Relaxed structures from a DFT study of these cases:
- (2,4-dimethylpentadienyl)(ethylcyclopentadienyl)ruthenium adsorbed on a full inhibitor layer of butanethiol (bound by BuSH → C4H9S* + ½ H2; 6.1 per nm²) on bare Cu(111)
- the reaction Ru(EtCp)(dmpd) → Ru(dmpd)* + EtCp* (Ru(EtCp)(dmpd) = (2,4-dimethylpentadienyl)(ethylcyclopentadienyl)ruthenium) at a full inhibitor layer of butanethiol (bound by BuSH → C4H9S* + ½ H2; 6.1 per nm²) on bare Cu(111)
- the reaction Ru(EtCp)(dmpd) → C14H19Ru* + H* (by C-H scission; Ru(EtCp)(dmpd) = (2,4-dimethylpentadienyl)(ethylcyclopentadienyl)ruthenium) at a full inhibitor layer of butanethiol (bound by BuSH → C4H9S* + ½ H2; 6.1 per nm²) on bare Cu(111)
- the reaction [C4H9S]* + Ru(EtCp)(dmpd) → dmpd* + [C4H9S]Ru(EtCp) (Ru(EtCp)(dmpd) = (2,4-dimethylpentadienyl)(ethylcyclopentadienyl)ruthenium) at a full inhibitor layer of butanethiol (bound by BuSH → C4H9S* + ½ H2; 6.1 per nm²) on bare Cu(111)
- (2,4-dimethylpentadienyl)(ethylcyclopentadienyl)ruthenium adsorbed on a full inhibitor layer of butanethiol (bound by BuSH → C4H9S* + ½ H2; 6.1 per nm²), less one molecule per cell, on bare Cu(111)
- the reaction Ru(EtCp)(dmpd) → C14H19Ru* + H* (by C-H scission; Ru(EtCp)(dmpd) = (2,4-dimethylpentadienyl)(ethylcyclopentadienyl)ruthenium) at a full inhibitor layer of butanethiol (bound by BuSH → C4H9S* + ½ H2; 6.1 per nm²), less one molecule per cell, on bare Cu(111)
- the reaction Ru(EtCp)(dmpd) → Ru(dmpd)* + EtCp* (Ru(EtCp)(dmpd) = (2,4-dimethylpentadienyl)(ethylcyclopentadienyl)ruthenium) at a full inhibitor layer of butanethiol (bound by BuSH → C4H9S* + ½ H2; 6.1 per nm²), less one molecule per cell, on bare Cu(111)
- the reaction [C4H9S]* + Ru(EtCp)(dmpd) → dmpd* + [C4H9S]Ru(EtCp) (Ru(EtCp)(dmpd) = (2,4-dimethylpentadienyl)(ethylcyclopentadienyl)ruthenium) at a full inhibitor layer of butanethiol (bound by BuSH → C4H9S* + ½ H2; 6.1 per nm²), less one molecule per cell, on bare Cu(111)

They can include metastable forms and reference structures, such as a clean host or a free molecule. Learned potentials proposed many of the starting structures, and made any amorphous part.

A slab (C46Cu108H92RuS8), relaxed in r2SCAN+rVV10 with the first 54 atoms held:
255
Lattice="13.0813 0 0 -6.5407 11.3288 0 0 0 32.5" pbc="T T F"
Cu 2.907 0 6
Cu 7.267 0 6
Cu 11.628 0 6
Cu 0.727 1.259 6
Cu 5.087 1.259 6
Cu 9.448 1.259 6
Cu -1.454 2.518 6
Cu 2.907 2.518 6
Cu 7.267 2.518 6
Cu 0.727 3.776 6
Cu 5.087 3.776 6
Cu 9.448 3.776 6
Cu -1.454 5.035 6
Cu 2.907 5.035 6
Cu 7.267 5.035 6
Cu -3.634 6.294 6
Cu 0.727 6.294 6
Cu 5.087 6.294 6
Cu -1.454 7.553 6
Cu 2.907 7.553 6
Cu 7.267 7.553 6
Cu -3.634 8.811 6
Cu 0.727 8.811 6
Cu 5.087 8.811 6
Cu -5.814 10.07 6
Cu -1.453 10.07 6
Cu 2.907 10.07 6
Cu 1.454 0 8.056
Cu 5.814 0 8.056
Cu 10.174 0 8.056
Cu -0.727 1.259 8.056
Cu 3.634 1.259 8.056
Cu 7.994 1.259 8.056
Cu 1.454 2.518 8.056
Cu 5.814 2.518 8.056
Cu 10.174 2.518 8.056
Cu -0.727 3.776 8.056
Cu 3.634 3.776 8.056
Cu 7.994 3.776 8.056
Cu -2.907 5.035 8.056
Cu 1.454 5.035 8.056
Cu 5.814 5.035 8.056
Cu -0.727 6.294 8.056
Cu 3.634 6.294 8.056
Cu 7.994 6.294 8.056
Cu -2.907 7.553 8.056
Cu 1.454 7.553 8.056
Cu 5.814 7.553 8.056
Cu -5.087 8.811 8.056
Cu -0.727 8.811 8.056
Cu 3.634 8.811 8.056
Cu -2.907 10.07 8.056
Cu 1.454 10.07 8.056
Cu 5.814 10.07 8.056
Cu 2.171 1.247 10.137
Cu 6.53 1.244 10.133
Cu 10.888 1.245 10.138
Cu -0.009 2.503 10.075
Cu 4.358 2.524 10.113
Cu 8.718 2.521 10.102
Cu 2.183 3.749 10.091
Cu 6.522 3.745 10.107
Cu 10.892 3.747 10.099
Cu -0.037 5.025 10.084
Cu 4.355 5.024 10.104
Cu 8.72 5.024 10.106
Cu -2.192 6.301 10.097
Cu 2.182 6.3 10.091
Cu 6.52 6.301 10.105
Cu -0.009 7.545 10.076
Cu 4.358 7.523 10.116
Cu 8.718 7.526 10.104
Cu -2.193 8.804 10.139
Cu 2.171 8.802 10.138
Cu 6.529 8.804 10.134
Cu -4.36 10.062 10.091
Cu 0.003 10.063 10.102
Cu 4.364 10.066 10.094
Cu -2.176 11.312 10.093
Cu 2.183 11.313 10.094
Cu 6.545 11.312 10.102
Cu 5.09 1.277 12.139
Cu 9.456 1.266 12.147
Cu -1.433 2.568 12.149
Cu 0.722 3.803 12.088
Cu -1.449 5.026 12.122
Cu 2.861 5.027 12.098
Cu 7.28 5.025 12.067
Cu 0.723 6.25 12.088
Cu -1.434 7.484 12.149
Cu -3.627 8.786 12.148
Cu 5.087 8.775 12.144
Cu -5.807 10.115 12.141
Cu 2.914 10.116 12.134
Cu -3.627 11.261 12.127
Cu 0.735 11.263 12.14
Cu 5.098 11.263 12.149
Cu 0.727 1.286 12.155
Cu 2.873 2.602 12.18
Cu 7.267 2.58 12.159
Cu 5.09 3.78 12.21
Cu 9.467 3.75 12.178
Cu -3.614 6.299 12.185
Cu 5.09 6.271 12.209
Cu 2.875 7.451 12.183
Cu 7.265 7.468 12.156
Cu 0.729 8.766 12.156
Cu -1.442 10.113 12.151
S 3.549 1.242 13.87
S 7.924 1.258 13.896
S 12.276 1.254 13.918
S -0.799 8.793 13.92
S 3.544 8.806 13.884
S 7.921 8.781 13.896
S 10.016 5.018 14.029
S 4.978 5.03 14.118
H -0.943 4.128 14.802
H 7.138 4.14 14.767
H -0.933 5.905 14.777
H 7.142 5.909 14.766
C -1.517 5.023 15.057
C 6.566 5.026 15.06
H 5.421 0.556 15.21
H 5.24 7.787 15.233
H 1.045 9.586 15.249
H 5.379 9.557 15.239
H 1.03 0.456 15.259
H 9.77 0.526 15.257
C 4.672 1.342 15.331
H 0.922 2.22 15.298
H 5.169 2.313 15.261
H 9.584 2.29 15.287
H -3.526 7.712 15.288
H 0.91 7.825 15.322
C 4.682 8.72 15.337
H -3.299 9.471 15.257
C 0.342 1.297 15.373
C 9.048 1.339 15.364
C -4.04 8.676 15.365
C 0.343 8.758 15.378
C -1.889 5.05 16.527
H 3.346 0.23 16.594
H 7.693 0.281 16.645
H 12.021 0.297 16.647
C 3.88 1.188 16.613
C 8.245 1.229 16.645
C 6.31 5.028 16.558
C -4.841 8.805 16.646
C 3.894 8.779 16.632
H 3.273 9.683 16.638
H -1.047 9.808 16.62
C -0.458 1.215 16.659
H -1.175 2.044 16.7
H 3.114 1.968 16.672
H 7.487 2.02 16.676
H -2.514 5.929 16.725
H 3.204 7.929 16.68
H 7.456 8.04 16.669
H -1.187 8.065 16.719
C -0.459 8.882 16.659
H -5.361 9.771 16.652
H 5.714 4.149 16.833
H 10.572 4.178 16.763
H 5.705 5.903 16.827
H 8.217 4.167 17.043
H 8.21 5.909 17.029
H -0.045 5.937 17.198
H -0.063 4.185 17.274
C 7.622 5.038 17.337
C -0.677 5.076 17.45
H 5.6 0.543 17.733
H 1.167 0.429 17.832
H 9.893 0.528 17.838
C 4.77 1.248 17.849
H -3.15 9.416 17.824
H 5.517 9.608 17.771
H 1.184 9.664 17.808
C 0.422 1.229 17.905
C 9.124 1.307 17.889
H 0.994 2.163 17.944
H 5.227 2.241 17.922
H 9.665 2.262 17.89
H -3.484 7.702 17.903
H 5.407 7.868 17.864
C -3.965 8.688 17.89
C 4.802 8.782 17.857
C 0.412 8.894 17.913
H 0.952 7.944 18.003
H 1.998 4.85 18.803
C 7.427 5.05 18.846
C -1.094 5.148 18.913
C 4.006 0.946 19.128
H -1.709 6.034 19.098
H -0.954 10.092 19.093
H -2.972 11.272 19.101
H 12.127 0.134 19.18
H 7.812 0.205 19.222
C -0.383 1.066 19.187
C 8.331 1.165 19.182
H 6.885 4.16 19.179
H -1.692 4.274 19.19
H 6.848 5.923 19.162
C -4.741 8.898 19.184
C 4.036 8.892 19.167
C -0.402 9.154 19.173
H 3.401 9.784 19.178
H -5.209 9.886 19.206
H 3.194 1.659 19.279
H 7.574 1.949 19.264
H 11.984 1.886 19.31
H 4.617 4.947 19.326
H 3.395 8.021 19.33
H 7.545 8.157 19.29
H -1.134 8.359 19.342
H 8.383 5.076 19.374
C 2.488 4.379 19.644
H -0.234 5.196 19.583
C 3.877 4.437 19.924
H 4.659 1.003 20
H 4.719 8.958 20.016
H 0.266 1.052 20.065
H 8.981 1.231 20.058
H -4.089 8.818 20.057
H 0.233 9.214 20.058
H 0.803 3.386 20.739
C 1.856 3.618 20.674
H 0.636 7.03 20.729
C 4.113 3.709 21.135
C 1.449 7.082 21.446
H 1.978 8.025 21.422
H 2.109 0.53 21.644
C 2.858 3.197 21.609
H 5.075 3.549 21.601
Ru 2.795 5.387 21.607
H 3.725 7.975 21.929
H -0.655 5.546 22.019
H 5.181 6.9 21.974
H 3.799 0.588 22.13
C 4.119 7.003 22.189
C 2.783 0.818 22.453
C 1.211 6.383 22.668
C 2.637 2.304 22.789
C -0.138 5.778 22.952
H 1.636 2.492 23.189
H 2.555 0.198 23.322
C 3.665 6.303 23.346
H -0.065 4.865 23.546
H -0.762 6.491 23.499
H 3.344 2.571 23.58
C 2.27 6.106 23.587
H 5.539 5.332 23.724
C 4.641 5.625 24.269
H 2.016 5.473 24.433
H 4.214 4.739 24.742
H 4.951 6.315 25.06

A slab (C32Cu108H72S8), relaxed in r2SCAN+rVV10 with the first 54 atoms held:
220
Lattice="13.0813 0 0 -6.5407 11.3288 0 0 0 27.5" pbc="T T F"
Cu 2.907 0 6
Cu 7.267 0 6
Cu 11.628 0 6
Cu 0.727 1.259 6
Cu 5.087 1.259 6
Cu 9.448 1.259 6
Cu -1.454 2.518 6
Cu 2.907 2.518 6
Cu 7.267 2.518 6
Cu 0.727 3.776 6
Cu 5.087 3.776 6
Cu 9.448 3.776 6
Cu -1.454 5.035 6
Cu 2.907 5.035 6
Cu 7.267 5.035 6
Cu -3.634 6.294 6
Cu 0.727 6.294 6
Cu 5.087 6.294 6
Cu -1.454 7.553 6
Cu 2.907 7.553 6
Cu 7.267 7.553 6
Cu -3.634 8.811 6
Cu 0.727 8.811 6
Cu 5.087 8.811 6
Cu -5.814 10.07 6
Cu -1.453 10.07 6
Cu 2.907 10.07 6
Cu 1.454 0 8.055
Cu 5.814 0 8.055
Cu 10.174 0 8.055
Cu -0.727 1.259 8.055
Cu 3.634 1.259 8.055
Cu 7.994 1.259 8.055
Cu 1.454 2.518 8.055
Cu 5.814 2.518 8.055
Cu 10.174 2.518 8.055
Cu -0.727 3.776 8.055
Cu 3.634 3.776 8.055
Cu 7.994 3.776 8.055
Cu -2.907 5.035 8.055
Cu 1.454 5.035 8.055
Cu 5.814 5.035 8.055
Cu -0.727 6.294 8.055
Cu 3.634 6.294 8.055
Cu 7.994 6.294 8.055
Cu -2.907 7.553 8.055
Cu 1.454 7.553 8.055
Cu 5.814 7.553 8.055
Cu -5.087 8.811 8.055
Cu -0.727 8.811 8.055
Cu 3.634 8.811 8.055
Cu -2.907 10.07 8.055
Cu 1.454 10.07 8.055
Cu 5.814 10.07 8.055
Cu 2.165 1.246 10.14
Cu 6.537 1.251 10.13
Cu 10.884 1.251 10.139
Cu -0.012 2.507 10.073
Cu 4.348 2.499 10.086
Cu 8.723 2.533 10.118
Cu 2.187 3.744 10.1
Cu 6.536 3.759 10.109
Cu 10.885 3.752 10.104
Cu -0.022 5.025 10.07
Cu 4.356 5.03 10.092
Cu 8.7 5.026 10.145
Cu -2.195 6.302 10.101
Cu 2.18 6.297 10.084
Cu 6.532 6.291 10.112
Cu -0.007 7.544 10.072
Cu 4.362 7.532 10.111
Cu 8.72 7.518 10.112
Cu -2.188 8.804 10.132
Cu 2.172 8.808 10.137
Cu 6.533 8.802 10.129
Cu -4.36 10.061 10.085
Cu 0.006 10.066 10.099
Cu 4.361 10.068 10.099
Cu -2.176 11.31 10.096
Cu 2.189 11.314 10.104
Cu 6.539 11.316 10.096
Cu 5.108 1.265 12.138
Cu 5.034 3.739 12.088
Cu 0.732 3.808 12.093
Cu -1.417 5.031 12.081
Cu 2.877 5.03 12.108
Cu 0.736 6.254 12.093
Cu -1.428 7.483 12.147
Cu 7.277 7.495 12.144
Cu -3.616 8.792 12.139
Cu 5.107 8.791 12.141
Cu -5.807 10.142 12.131
Cu -1.443 10.114 12.147
Cu -3.632 11.284 12.124
Cu 0.741 11.257 12.137
Cu 5.088 11.285 12.14
Cu 0.716 1.296 12.152
Cu 9.45 1.277 12.161
Cu -1.435 2.586 12.155
Cu 2.863 2.588 12.211
Cu 7.271 2.586 12.162
Cu 9.489 3.781 12.224
Cu 7.27 5.037 12.171
Cu -3.595 6.291 12.216
Cu 5.057 6.297 12.186
Cu 2.87 7.464 12.154
Cu 0.727 8.764 12.15
Cu 2.911 10.102 12.168
S 7.891 1.241 13.897
S 3.668 1.293 13.898
S 12.25 1.298 13.922
S 5.832 5.077 13.935
S -0.819 8.803 13.912
S 3.666 8.853 13.901
S 7.938 8.883 13.877
S 9.68 5.043 14.134
H -1.084 5.719 14.408
H -1.356 4.058 14.963
C -1.756 5.077 14.988
H 5.47 2.337 15.122
H 1.115 0.701 15.221
H 0.858 2.45 15.199
H 7.374 6.455 15.159
H 1.094 9.566 15.167
H -3.379 9.906 15.156
H 9.739 0.542 15.27
C 0.362 1.485 15.33
H 0.884 7.814 15.296
H -3.397 8.143 15.33
C 0.362 8.774 15.339
H 5.618 8.803 15.307
C -4.021 9.04 15.336
H 4.855 10.388 15.303
C 8.978 1.315 15.393
C 4.668 1.658 15.417
H 9.469 2.293 15.361
C 6.421 5.997 15.425
C 4.66 9.317 15.391
H 5.683 6.778 15.617
H 5.108 0.702 15.708
H 3.456 3.248 16.15
H 7.227 4.239 16.334
C -1.865 5.597 16.413
H -2.411 6.547 16.408
C 3.778 2.258 16.49
H 7.622 0.171 16.608
C -0.396 1.394 16.64
H 2.873 1.654 16.587
H 11.832 2.077 16.603
C 6.549 5.059 16.604
H 3.589 7.907 16.607
H -1.258 8.268 16.645
C -0.406 8.952 16.635
C -4.819 9.166 16.619
H -5.41 10.09 16.601
H 12.257 0.392 16.736
C 8.171 1.119 16.664
H 7.415 1.907 16.746
H 7.544 8.343 16.683
C 3.912 8.955 16.658
H 2.995 9.551 16.717
H -0.831 9.962 16.669
H 5.573 4.612 16.81
H -0.848 5.825 16.763
H 9.528 4.449 17.088
H -2.001 3.679 17.339
C -2.519 4.64 17.396
H 8.042 6.21 17.639
H 5.465 2.763 17.741
H 9.818 0.343 17.815
H 0.91 2.689 17.763
H 0.941 7.727 17.779
H 5.66 8.56 17.837
C -3.917 9.148 17.847
H -3.17 9.942 17.758
H 1.278 0.984 17.929
C 9.055 1.125 17.909
C 0.45 1.699 17.871
C 4.456 2.359 17.86
C 7.064 5.764 17.854
H -3.353 8.208 17.86
C 0.446 8.701 17.875
C 4.752 9.162 17.915
H 1.25 9.44 17.921
H 5.097 0.292 18.03
H 9.601 2.072 17.958
H 5.092 10.201 17.964
H 6.394 6.596 18.1
H 3.908 3.084 18.472
C 4.535 1.034 18.603
H 3.538 0.628 18.791
H 7.819 3.981 18.823
C -2.469 5.149 18.83
H -3.014 6.091 18.937
H -1.168 2.38 19.148
C 7.17 4.83 19.052
H -1.436 5.328 19.139
C 8.264 0.924 19.195
C -0.362 1.643 19.16
H 3.651 7.776 19.168
H -1.141 7.971 19.158
C -0.367 8.742 19.162
C 4.007 8.809 19.195
C -4.684 9.297 19.153
H -5.269 10.221 19.164
H 1.183 11.303 19.184
H 12.261 0.66 19.294
H 7.524 1.716 19.326
H 6.19 4.433 19.326
H 7.7 8.467 19.295
H 3.136 9.454 19.336
H -0.866 9.706 19.284
H 10.173 4.435 19.53
H 5.037 1.146 19.566
H 7.584 5.338 19.925
H 0.26 1.842 20.034
H 0.265 8.579 20.038
H -4.01 9.318 20.012
H 8.918 0.927 20.07
H 4.649 8.921 20.071

A slab (C46Cu108H92RuS8), relaxed in r2SCAN+rVV10 with the first 54 atoms held:
255
Lattice="13.0813 0 0 -6.5407 11.3288 0 0 0 32.5" pbc="T T F"
Cu 2.907 0 6
Cu 7.267 0 6
Cu 11.628 0 6
Cu 0.727 1.259 6
Cu 5.087 1.259 6
Cu 9.448 1.259 6
Cu -1.454 2.518 6
Cu 2.907 2.518 6
Cu 7.267 2.518 6
Cu 0.727 3.776 6
Cu 5.087 3.776 6
Cu 9.448 3.776 6
Cu -1.454 5.035 6
Cu 2.907 5.035 6
Cu 7.267 5.035 6
Cu -3.634 6.294 6
Cu 0.727 6.294 6
Cu 5.087 6.294 6
Cu -1.454 7.553 6
Cu 2.907 7.553 6
Cu 7.267 7.553 6
Cu -3.634 8.811 6
Cu 0.727 8.811 6
Cu 5.087 8.811 6
Cu -5.814 10.07 6
Cu -1.453 10.07 6
Cu 2.907 10.07 6
Cu 1.454 0 8.056
Cu 5.814 0 8.056
Cu 10.174 0 8.056
Cu -0.727 1.259 8.056
Cu 3.634 1.259 8.056
Cu 7.994 1.259 8.056
Cu 1.454 2.518 8.056
Cu 5.814 2.518 8.056
Cu 10.174 2.518 8.056
Cu -0.727 3.776 8.056
Cu 3.634 3.776 8.056
Cu 7.994 3.776 8.056
Cu -2.907 5.035 8.056
Cu 1.454 5.035 8.056
Cu 5.814 5.035 8.056
Cu -0.727 6.294 8.056
Cu 3.634 6.294 8.056
Cu 7.994 6.294 8.056
Cu -2.907 7.553 8.056
Cu 1.454 7.553 8.056
Cu 5.814 7.553 8.056
Cu -5.087 8.811 8.056
Cu -0.727 8.811 8.056
Cu 3.634 8.811 8.056
Cu -2.907 10.07 8.056
Cu 1.454 10.07 8.056
Cu 5.814 10.07 8.056
Cu 2.167 1.243 10.133
Cu 10.887 1.248 10.136
Cu 6.533 1.253 10.131
Cu -0.01 2.504 10.07
Cu 4.35 2.503 10.079
Cu 8.718 2.531 10.111
Cu 2.186 3.758 10.104
Cu 6.535 3.764 10.113
Cu 10.888 3.751 10.096
Cu -0.016 5.033 10.085
Cu 4.345 5.035 10.108
Cu 8.701 5.027 10.137
Cu -2.192 6.303 10.092
Cu 2.182 6.299 10.069
Cu 6.533 6.293 10.115
Cu 0.005 7.538 10.087
Cu 4.355 7.526 10.127
Cu 8.72 7.521 10.109
Cu -2.188 8.803 10.131
Cu 6.531 8.799 10.131
Cu -4.36 10.061 10.089
Cu 0.006 10.066 10.094
Cu 4.362 10.067 10.094
Cu -2.177 11.307 10.094
Cu 2.185 11.313 10.096
Cu 6.541 11.312 10.099
Cu 2.18 8.798 10.152
Cu 0.726 1.282 12.149
Cu 5.086 1.265 12.134
Cu 9.454 1.278 12.145
Cu 5.024 3.735 12.094
Cu 0.713 3.784 12.087
Cu -1.427 5.032 12.087
Cu 0.738 6.248 12.143
Cu -1.42 7.483 12.142
Cu -3.609 8.791 12.142
Cu 0.729 8.788 12.145
Cu 5.098 8.786 12.141
Cu -5.806 10.126 12.139
Cu -1.44 10.111 12.146
Cu -3.625 11.271 12.132
Cu 0.733 11.275 12.134
Cu 5.092 11.281 12.144
Cu -1.44 2.577 12.151
Cu 2.864 2.586 12.179
Cu 7.259 2.585 12.164
Cu 9.487 3.773 12.197
Cu 2.869 5.027 12.155
Cu 7.29 5.04 12.172
Cu -3.589 6.305 12.191
Cu 5.087 6.29 12.193
Cu 2.881 7.464 12.217
Cu 7.283 7.504 12.154
Cu 2.91 10.116 12.154
H 2.099 6.174 13.156
S 3.577 1.258 13.889
S 7.934 1.26 13.89
S 12.305 1.314 13.918
S 5.839 5.014 13.92
S -0.772 8.797 13.91
S 3.685 8.932 13.916
S 7.963 8.855 13.898
S 9.71 5.06 14.08
H -1.194 5.947 14.697
H -1.222 4.172 14.766
C -1.778 5.08 15.022
H 5.421 0.527 15.244
H 9.827 0.608 15.226
H 5.298 2.295 15.205
H 0.892 2.457 15.241
H 7.031 6.625 15.223
H 1.097 9.593 15.208
H -3.233 9.666 15.165
H 5.233 10.226 15.22
H 1.093 0.702 15.305
C 4.73 1.369 15.33
C 9.068 1.385 15.346
H 9.556 2.361 15.266
H 0.935 7.835 15.316
H -3.463 7.917 15.347
H 5.573 8.5 15.322
C 0.36 1.51 15.371
C 0.385 8.779 15.358
C -3.973 8.885 15.354
C 4.779 9.243 15.371
C 6.285 5.873 15.493
H 5.376 6.372 15.839
H 7.658 4.351 16.114
C 6.817 4.911 16.537
C -2.064 5.143 16.51
H 7.773 0.267 16.642
C 8.292 1.234 16.64
C 3.946 1.339 16.627
H 3.234 2.172 16.646
C -0.407 8.935 16.643
C -4.746 9.115 16.638
H -0.954 9.885 16.613
H -5.225 10.101 16.606
H 3.346 0.422 16.669
H 12.05 0.536 16.673
C -0.438 1.457 16.659
H 7.511 2 16.69
H -1.162 2.279 16.681
H -2.66 6.038 16.731
H -1.17 8.149 16.702
H 3.389 8.238 16.669
H 7.522 8.388 16.714
C 3.992 9.154 16.664
H 3.281 9.986 16.716
H 6.039 4.183 16.797
H 10.395 4.287 16.799
H -0.193 4.267 17.113
H -0.173 6.015 17.063
C -0.79 5.155 17.348
H 8.059 6.362 17.512
H 3.499 4.514 17.581
H 5.588 0.595 17.804
H 10.002 0.603 17.786
C 4.856 1.408 17.85
H 5.44 2.335 17.814
C 7.267 5.658 17.79
H 1.264 9.645 17.8
H -3.063 9.756 17.825
H 5.626 9.982 17.806
H 1.179 0.691 17.852
C 9.191 1.334 17.868
C 0.442 1.5 17.905
H 9.682 2.314 17.876
H 1.025 2.429 17.913
H 0.993 7.927 17.932
H -3.355 8.035 17.874
H 5.499 8.241 17.883
C 0.474 8.892 17.887
C -3.861 9.008 17.878
C 4.905 9.161 17.887
H 2.509 5.93 17.951
H 6.433 6.258 18.174
C 2.917 5 18.367
H 8.597 4.115 18.528
H 2.045 4.357 18.564
C -1.098 5.199 18.837
C 7.772 4.735 18.887
H -1.753 4.372 19.124
H -1.617 6.125 19.101
H -0.834 10.084 19.144
H 7.997 0.12 19.212
H 3.501 0.424 19.234
H 12.131 0.457 19.204
C 8.436 1.12 19.172
C 4.083 1.347 19.157
C -0.365 1.379 19.191
H 3.386 2.185 19.233
H 6.98 4.063 19.229
C -0.313 9.123 19.17
C -4.642 9.168 19.176
C 4.137 9.262 19.195
H -5.155 10.133 19.214
H 7.622 1.84 19.278
H -1.064 2.213 19.296
H -1.068 8.346 19.317
H 7.678 8.39 19.273
H 3.404 8.458 19.277
H 3.596 10.209 19.267
H -0.194 5.134 19.448
C 3.73 5.245 19.587
H 4.665 4.708 19.708
H 8.131 5.296 19.753
H 9.094 1.228 20.038
H 4.75 1.393 20.021
H 1.288 6.823 19.977
H -3.984 9.107 20.046
H 0.344 9.124 20.042
H 0.282 1.371 20.07
H 4.799 9.187 20.061
C 3.327 6.095 20.606
C 2.082 6.834 20.708
H 1.911 2.576 20.998
H -1.343 5.498 21.582
H 0.03 3.654 21.846
C 4.037 6.39 21.836
H 3.443 2.542 21.877
C 2.132 7.676 21.856
C 2.36 2.469 21.987
H 4.989 5.958 22.109
H 1.391 8.408 22.144
H 2.134 1.464 22.36
H -1.1 6.967 22.543
Ru 2.087 5.651 22.592
C -1.178 5.879 22.59
C 3.359 7.412 22.555
C 0.571 4.072 22.693
C 1.862 3.515 22.944
C 0.053 5.291 23.222
H -2.062 5.644 23.193
H 3.711 7.912 23.443
H 3.77 3.71 23.859
C 2.745 4.064 23.921
C 0.771 6.007 24.235
H 0.432 7.027 24.399
H 2.422 4.261 24.934
H 1.09 5.517 25.145
